DFT results

At the r²SCAN+rVV10 level, HfCl4 adsorbed on bare TiN(100) (coverage 0.86 per nm², intact) shows a net Bader charge of the adsorbate of -0.60 e and a change in work function on adsorption (ΔΦ) of 0.90 eV.
According to rev-vdW-DF2, Ni(Me-amd) adsorbed on Ni-terminated δ-Ni2Si(100) (axes b < a < c) (Me-amd: N,N'-dimethylacetamidinate) has a net Bader charge of the adsorbate of -0.36 e, a work-function difference between the surface with and without the adsorbate, one adsorbate per 1.05 nm² of -1.13 eV and an ω_max of the adsorbate (harmonic) of 3055 cm⁻¹.
According to rev-vdW-DF2, CH2C(CH2)C(CH)CH adsorbed on CsCl-type RuSi(110) with Ru/Si termination (remark: the surface itself rearranges) has a net Bader charge of the adsorbate of -2.32 e, a work-function difference between the surface with and without the adsorbate, one adsorbate per 0.97 nm² of -0.64 eV and an ω_max of the adsorbate (harmonic) of 3137 cm⁻¹.
At the r²SCAN+rVV10 level, EtOH adsorbed on Si(100)-(2×1), with one NH2 and one H on each dimer, and every NH2 on the same side of the row (coverage 0.85 per nm², intact) shows a net Bader charge of the adsorbate of -0.05 e and a ΔE_vac on adsorption of -0.05 eV.